Calculated properties

At the LAK on r²SCAN geometries level, an O atom (bonded to 1 In and 3 Ga; to 1 In and 2 Ga without the defect; 3.77 Å from the defect) at an O vacancy (charge +2; the missing O was bonded to 2 In and 2 Ga; nearest metals In at 1.8 Å, Ga at 2.1 Å, In at 2.2 Å, Ga at 2.6 Å and Ga at 3.4 Å) in amorphous oxide of In and Ga in the atomic ratio 2:1 (remark: such values missed their lab check; a learned potential made the glass; includes a lasting rearrangement of the glass) shows a quadrupole coupling C_Q of ¹⁷O of 2.77 MHz.
At the DFT (PBEsol) level, polar orthorhombic (Pca21) ZrO2 with Y on 6.25% of the cation sites and V on 6.25% of the cation sites (stress-free, one quasi-random Zr28Y2V2O64 cell, uniform polarization reversal with oxygen crossing the cation planes, through Pbcm) (remark: the same calculation in r2SCAN+rVV10 missed its lab check; real films switch at far lower fields) shows an intrinsic coercive field from the path's steepest slope (forward) of 11.2 MV/cm and an intrinsic coercive field from the path's steepest slope (backward) of 9.3 MV/cm.